ReRh2 (space group Cmcm) by r²SCAN => maximum first-shell bond length around rhenium 2.723 Å
GaRe₅ (space group Cmmm, #65), -1.5% (100) biaxial strain by r²SCAN => maximum first-shell bond length around rhenium 2.828 Å, ε_⊥ (normal to the (100) plane) 1.694 %